Simulation summary

RPBE run on Co at an Al site of the [001] Σ5 (310) symmetric tilt grain boundary in θ-CuAl₂, 1 solute atom per 0.91 nm² (remark: not checked against measurements) finished: impurity segregation energy at the most favourable site with respect to a substitutional lattice site in bulk CuAl₂ (negative = exothermic) = -1.02 eV